First-principles data

When Bi on Ge's site next to N on Ge's site in diamond-cubic Ge [Fd-3m] (at the measured lattice, charge 0, atom: Bi with 3 Ge at 2.69 to 2.70 Å and 1 N at 3.00 Å, part of the defect) is calculated with DFT (r2SCAN), the ground-state q_Bader(Bi) is 0.18 e.